First-principles data

Zn2Ti3O8(10-1) surface (P-1) by r2SCAN → surface energy σ 0.72 J/m²
Cs4AgCdSnSb (Cm), (130) surface by r2SCAN+rVV10 (remark: may be polar) → surface energy σ 0.36 J/m²
K3InP2(110) surface (Ibam) by r2SCAN → surface energy σ 0.35 J/m²
BC2P(001) surface (Pna2_1) by r2SCAN → surface energy σ 2.93 J/m²
HfGeS3(001) surface (Pnma) by r2SCAN → surface energy σ 0.06 J/m²
InSiS3(0001) surface (P-31m) by r2SCAN+rVV10 → surface energy σ 0.13 J/m²
Ba4ZnGa12Ge4P6 (I-43m), (321) surface by r2SCAN (remark: may be polar) → surface energy σ 0.91 J/m²
LiAl2NbN4(10-1) surface (P2_1) by r2SCAN → surface energy σ 1.74 J/m²
Mo6OsGe (Pm-3), (100) surface by r2SCAN → surface energy σ 2.50 J/m²
FeF3 (iron(III) fluoride) (P6_322), (11-20) facet by r2SCAN+U → surface energy σ 0.73 J/m²
Zr7N6Cl2 (P-3m1), (0001) surface by r2SCAN → surface energy σ 0.03 J/m²
Tc5Si3(112) surface (I4/mcm) by r2SCAN → surface energy σ 2.34 J/m²
Sr2La2Ge2O9(11-1) surface (P2_1/c) by r2SCAN → surface energy σ 0.95 J/m²
wurtz-stannite Ag2CdGeS4(110) surface by r2SCAN → surface energy σ 0.28 J/m²
K4NaAlP2(010) surface (Ibam) by r2SCAN → surface energy σ 0.08 J/m²
Cs2CdGeTe4(100) surface (C2) by r2SCAN+rVV10 → surface energy σ 0.25 J/m²
Li2SiAs2(010) surface (Fdd2) by r2SCAN → surface energy σ 0.56 J/m²
gamma-FeO(OH) (Cmc21), (100) surface by r2SCAN+U+rVV10 → surface energy σ 1.58 J/m²; vs experiment: FeO(OH) (lepidocrocite (γ), Cmcm): mean surface energy = 0.62 J/m² (surface enthalpy, unhydrated surface)
TiNb6Al(11-20) surface (R-3m) by PBEsol → surface energy σ 2.22 J/m²
AgAl(AsO4)F(210) surface (Pnna) by r2SCAN+rVV10 (remark: perhaps lowered by a distortion) → surface energy σ 1.01 J/m²
Ca2Mg(CO3)3(30-1) surface (C2) by r2SCAN → surface energy σ 0.47 J/m²
TaReP2(10-10) surface (P-6m2) by r2SCAN → surface energy σ 1.83 J/m²
GaRh3S6(121) surface (P2_1) by r2SCAN (remark: may be polar) → surface energy σ 1.03 J/m²
K2CdZn2GeTe6(110) surface (C2/c) by r2SCAN → surface energy σ 0.26 J/m²
LiAlSiTe4 (I-4), (100) surface by r2SCAN → surface energy σ 0.44 J/m²
Sn(C2H6)(HF)2F2·2H2O(110) surface (P1) by r2SCAN+rVV10 (remark: perhaps lowered by a distortion) → surface energy σ 0.30 J/m²
TaIrB2 (P-6m2), (11-22) surface by PBEsol → surface energy σ 1.90 J/m²
MgBe3Se4(102) surface (I-42m) by r2SCAN+rVV10 → surface energy σ 0.61 J/m²
La3RuN4S (Pnma), (011) surface by r2SCAN → surface energy σ 0.82 J/m²
ordered Ga0.25Al0.75As(11-22) surface (P6_3mc) by r2SCAN+rVV10 (remark: may be polar) → surface energy σ 1.13 J/m²
Cu7Ag(001) surface (Pmmm) by r2SCAN → surface energy σ 1.36 J/m²
4H-zinc sulfide(21-30) surface by r2SCAN → surface energy σ 0.56 J/m²